DFT results

compound, theory, energy change when the adatom swaps with a surface atom [eV]
adsorbed Pt monomer on Cu(110) stretched biaxially by 1.5%, r²SCAN+rVV10, -0.347